DFT results

1. YbIr, (110) thin film, around 12 angstroms thick, outermost iridium swapped out for cobalt: HSE12 magnetization M 0.48 μ_B/atom
2. Fe4Ni5, (100) thin film, ~11 Å thick ({110} of the parent cubic lattice), outermost Fe replaced by Co: HISS magnetization M 1.69 μ_B/atom
3. NiCu (space group #166): EV93 magnetization M 0.22 μ_B/atom
4. GeCr2VSe2S4 (space group #1): HSE magnetization M 0.71 μ_B/atom